Simulation summary

According to PBEsol ΔSCF on r2SCAN+rVV10 geometries, a Cl atom (bonded to Si, and to 2 Hf of the surface; one of 2 alike) of intact adsorbed SiCl4 on clean m-HfO₂(001) (adsorbate coverage of 0.95 per nm²) (remark: not checked against measurements; the surface is metastable, as it has a lower form; at best metastable, as a reacted form is lower) has a Cl 2p3/2 binding energy minus that of Cl bonded to Si in gaseous SiCl₄ of -2.01 eV.
According to r2SCAN ΔSCF on r2SCAN+rVV10 geometries, a Cl atom (bonded to C of the surface) of reacted SiCl4 (split into Cl3Si (on O) and CH3Cl (with CH3 from the slab, with no bond to the surface)) on OCH₃-terminated α-cristobalite SiO₂(101) (4.9 OCH₃/nm²) (adsorbate coverage of 0.61 per nm²) (remark: not checked against measurements; other products may be lower) has a Cl 2p3/2 binding energy minus that of Cl bonded to Si in gaseous SiCl₄ of -2.16 eV, a ΔBE_initial(Cl 2p3/2) vs. Cl bonded to Si in SiCl₄(g) of -1.63 eV and a final-state contribution to the Cl 2p3/2 core-level shift relative to Cl bonded to Si in gas-phase SiCl₄ of -0.53 eV.
At the RPBE ΔSCF on r2SCAN+rVV10 geometries level, a Cl atom (bonded to In, and to Ir of the surface; one of 2 alike) of intact adsorbed InCl3 on pristine Ir(111) (adsorbate coverage of 0.98 per nm²) (remark: not checked against measurements; at best metastable, as a reacted form is lower) shows a ΔBE(Cl 2p3/2) vs. Cl bonded to In in InCl₃(g) (adsorbate-free surface work function Φ added) of -2.61 eV.
At the PBEsol ΔSCF on r2SCAN+rVV10 geometries level, a Cl atom (bonded to Ti, and to Zr of the surface; one of 2 alike) of intact adsorbed TiCl4 on OH-terminated m-ZrO₂(-111) (4.5 bridging OH nm⁻²) (adsorbate coverage of 0.75 per nm²) (remark: not checked against measurements; a bond of the surface opens) shows a Cl 2p3/2 binding energy minus that of Cl bonded to Ti in gaseous TiCl₄ of -2.68 eV.
According to HSE06 ΔSCF on r2SCAN+rVV10 geometries, a Cl atom (bonded to Al; accepting an H bond from O; one of 3 alike) of intact adsorbed AlCl3 on hydroxylated anatase TiO₂(001) at a terminal OH coverage of 4.7 nm⁻² (adsorbate coverage of 0.78 per nm²) (remark: not checked against measurements; the real surface's full reconstruction is left out) has a Cl 2p3/2 binding energy minus that of Cl bonded to Al in gaseous AlCl₃ of -2.05 eV.
At the PBEsol ΔSCF on r2SCAN+rVV10 geometries level, a Cl atom (bonded to Ge of the surface) of reacted ClF3 (split into Cl (on Ge) and 3 × F (on Si)) on Si₀.₅Ge₀.₅(100)-p(2×2) (clean, asymmetric-dimer model) (adsorbate coverage of 0.82 per nm²) (remark: not checked against measurements; one random arrangement of the alloy; other products may be lower) shows a shift in Cl 2p3/2 core ionisation energy relative to chlorine attached to 3 F in ClF₃ gas of -9.37 eV.
At the r2SCAN ΔSCF on r2SCAN+rVV10 geometries level, a Cl atom (bonded to Ta; Cl-Ta 2.26 Å; one of 2 alike) of intact adsorbed TaCl5 on amorphous Al₂O₃ surface with F at an areal density of 7.2 atoms/nm² (adsorbate coverage of 0.90 per nm²) (remark: not checked against measurements; one small patch, and a learned potential made the glass; the surface is metastable, as it has a lower form; a bond of the surface opens) shows a Cl 2p3/2 CLS relative to gas-phase TaCl₅ (Cl bonded to Ta, averaged over 5 atoms) of -0.35 eV, an initial-state contribution to the Cl 2p3/2 XPS shift relative to Cl bonded to Ta in the isolated TaCl₅ molecule, averaged over 5 such atoms of 0.37 eV and a ΔBE_final(Cl 2p3/2) vs. Cl bonded to Ta in gas-phase TaCl₅, averaged over 5 atoms of this kind of -0.72 eV.
According to PBEsol ΔSCF on r2SCAN+rVV10 geometries, a Cl atom (bonded to Hf, and to La of the surface; one of 2 alike) of intact adsorbed HfCl4 on bare hexagonal La2O3(0001) (coverage 0.83 per nm²) (remark: not checked against measurements; a little less sure, as it converged slowly) has a Cl 2p3/2 binding energy minus that of Cl bonded to Hf in gaseous HfCl₄ of -2.69 eV.
At the PBEsol ΔSCF on r2SCAN+rVV10 geometries level, a Cl atom (in BCl2; bonded to B) of the adsorbed product of the step BCl3 → BCl2* + Cl* on pristine Pt(111) (adsorbate coverage of 0.94 per nm²) (remark: not checked against measurements; the program warned about the relaxation's electronic state; the product may have lower forms) shows a ΔBE(Cl 2p3/2) vs. Cl bonded to B in BCl₃(g) (adsorbate-free surface work function Φ added) of -2.64 eV.
According to PBEsol ΔSCF on r2SCAN+rVV10 geometries, a Cl atom (in Cl4Ta; bonded to Ta, and to Al of the surface; one of 3 alike) of reacted TaCl5 (split into Cl4Ta (on Al and N) and Cl (on Al)) on clean AlN(10-10) slab (adsorbate coverage of 1.08 per nm²) (remark: not checked against measurements; other products may be lower) has a Cl 2p3/2 CLS relative to gas-phase TaCl₅ (Cl bonded to Ta, averaged over 5 atoms) of -1.36 eV.
According to HSE06 ΔSCF on r2SCAN+rVV10 geometries, a Cl atom (bonded to Ta; one of 5 alike) of intact adsorbed TaCl5 on Si(100)-(2×1), with one NH2 and one H on each dimer, and every NH2 on the same side of the row (coverage 0.85 per nm²) (remark: not checked against measurements; less sure, as electrons probably drifted into a level that the hole pulls down) has a Cl 2p3/2 CLS relative to gas-phase TaCl₅ (Cl bonded to Ta, averaged over 5 atoms) of -2.55 eV.
At the r2SCAN ΔSCF on r2SCAN+rVV10 geometries level, a Cl atom (bonded to Ta, and to 2 Ru of the surface) of intact adsorbed TaCl5 on 0.25 ML O(hcp)/Ru(0001)-(2×2) (adsorbate coverage of 0.99 per nm²) (remark: not checked against measurements) shows a ΔE_B(Cl 2p3/2) + Φ(adsorbate-free surface), relative to the average over 5 Cl bonded to Ta in gaseous TaCl₅ of -1.93 eV, an initial-state part of the Cl 2p3/2 shift (relative to Cl bonded to Ta in gaseous TaCl5, a mean over 5 such atoms, after adding the adsorbate-free surface's work function) of 0.74 eV and a final-state (screening) part of the Cl 2p3/2 shift (relative to Cl bonded to Ta in gaseous TaCl5, a mean over 5 such atoms, after adding the adsorbate-free surface's work function) of -2.67 eV.
At the r2SCAN ΔSCF on r2SCAN+rVV10 geometries level, a Cl atom (bonded to Ta, and to Ni of the surface; Cl-Ta 2.39 Å, Cl-surface Ni 2.26 Å) of intact adsorbed TaCl5 on bare NiSi (010) substrate (Pnma axes, b < a, c) (adsorbate coverage of 0.89 per nm²) (remark: not checked against measurements; the thin slab distorts; the surface is metastable, as it has a lower form; at best metastable, as a reacted form is lower) shows a ΔE_B(Cl 2p3/2) + Φ(adsorbate-free surface), relative to the average over 5 Cl bonded to Ta in gaseous TaCl₅ of -2.12 eV, an initial-state part of the Cl 2p3/2 shift (relative to Cl bonded to Ta in gaseous TaCl5, a mean over 5 such atoms, after adding the adsorbate-free surface's work function) of 0.16 eV and a final-state (screening) part of the Cl 2p3/2 shift (relative to Cl bonded to Ta in gaseous TaCl5, a mean over 5 such atoms, after adding the adsorbate-free surface's work function) of -2.28 eV.
According to r2SCAN ΔSCF on r2SCAN+rVV10 geometries, a Cl atom (bonded to Ga of the surface) of reacted Si2Cl6 (split into Cl5Si2 (on As) and Cl (on Ga)) on clean In₀.₅Ga₀.₅As(110) slab (adsorbate coverage of 0.69 per nm²) (remark: not checked against measurements; the alloy is an ordered stand-in; other products may be lower) has a Cl 2p3/2 binding energy minus that of Cl bonded to Si in gaseous Si₂Cl₆ of -3.64 eV, a ΔBE_initial(Cl 2p3/2) vs. Cl bonded to Si in Si₂Cl₆(g) of -1.67 eV and a final-state contribution to the Cl 2p3/2 core-level shift relative to Cl bonded to Si in gas-phase Si₂Cl₆ of -1.97 eV.
At the PBEsol ΔSCF on r2SCAN+rVV10 geometries level, a Cl atom (bonded to 3 Ta of the surface) of the adsorbed product of the step BCl3 → BCl2* + Cl* on pristine Ta(110) (adsorbate coverage of 0.81 per nm²) (remark: not checked against measurements; the product may have lower forms) shows a ΔBE(Cl 2p3/2) vs. Cl bonded to B in BCl₃(g) (adsorbate-free surface work function Φ added) of -2.23 eV.
According to PBEsol ΔSCF on r2SCAN+rVV10 geometries, a Cl atom (bonded to Si, and to Zn of the surface) of intact adsorbed SiMe3Cl on bare zinc-blende ZnS(110) (adsorbate coverage of 0.82 per nm²) (remark: not checked against measurements) has a Cl 2p3/2 binding energy shift relative to Cl bonded to Si in gas-phase trimethylchlorosilane of -0.13 eV.
At the r2SCAN ΔSCF on r2SCAN+rVV10 geometries level, a Cl atom (bonded to Si, and to Cu of the surface) of intact adsorbed SiMe3Cl on clean Cu₂O(111) slab (adsorbate coverage of 0.81 per nm²) (remark: not checked against measurements; another termination may be more stable; the surface is metastable, as it has a lower form; includes a rearrangement of the slab; at best metastable, as a reacted form is lower) shows a Cl 2p3/2 binding energy shift relative to Cl bonded to Si in gas-phase trimethylchlorosilane of 0.26 eV, an initial-state part of the Cl 2p3/2 shift (relative to Cl bonded to Si in gaseous SiMe3Cl) of 2.23 eV and a final-state (screening) part of the Cl 2p3/2 shift (relative to Cl bonded to Si in gaseous SiMe3Cl) of -1.97 eV.
At the PBEsol ΔSCF on r2SCAN+rVV10 geometries level, a Cl atom (bonded to W) of intact adsorbed WOCl4 on pristine Rh(111) (adsorbate coverage of 1.01 per nm²) (remark: not checked against measurements; partly dissociated, with a bond stretched by over 18%; at best metastable, as a reacted form is lower; a charge-transfer final state, so the main line may lie higher) shows a ΔBE(Cl 2p3/2) vs. Cl bonded to W in WOCl₄(g) (adsorbate-free surface work function Φ added) of -2.63 eV.
At the PBEsol ΔSCF on r2SCAN+rVV10 geometries level, a Cl atom (in ClMoO2; bonded to Mo) of the adsorbed product of the step MoO2Cl2 → MoO2Cl* + Cl* on W(110) with one threefold-site O atom per two top-layer W atoms (2×1 periodicity) (adsorbate coverage of 0.88 per nm²) (remark: not checked against measurements; the product may have lower forms) shows a ΔBE(Cl 2p3/2) vs. Cl bonded to Mo in MoO₂Cl₂(g) (adsorbate-free surface work function Φ added) of -3.18 eV.
According to RPBE ΔSCF on r2SCAN+rVV10 geometries, a Cl atom (in Cl5Si2; bonded to Si; one of 4 alike) of reacted Si2Cl6 (split into Cl5Si2 (on Al) and Cl (on Al)) on pristine Al(111) (adsorbate coverage of 0.91 per nm²) (remark: not checked against measurements; other products may be lower; a charge-transfer final state, so the main line may lie higher) has a ΔBE(Cl 2p3/2) vs. Cl bonded to Si in Si₂Cl₆(g) (adsorbate-free surface work function Φ added) of -2.50 eV.
At the HSE06 ΔSCF on r2SCAN+rVV10 geometries level, a Cl atom (in ClMoO2; bonded to Mo) of the adsorbed product of the step C-H* + MoO2Cl2 → C-MoO2Cl* + HCl on diamond(111)-H, every outermost C atom singly capped by H (adsorbate coverage of 1.14 per nm²) (remark: not checked against measurements; the product may have lower forms; less sure, as electrons probably drifted into a level that the hole pulls down) shows a Cl 2p3/2 binding energy minus that of Cl bonded to Mo in gaseous MoO₂Cl₂ of -3.09 eV.
According to RPBE ΔSCF on r2SCAN+rVV10 geometries, a Cl atom (in Cl3OW; bonded to W) of reacted WOCl4 (split into Cl3OW (on Co) and Cl (on Co)) on pristine Co(0001) (adsorbate coverage of 1.19 per nm²) (remark: not checked against measurements; other products may be lower) has a ΔBE(Cl 2p3/2) vs. Cl bonded to W in WOCl₄(g) (adsorbate-free surface work function Φ added) of -2.78 eV.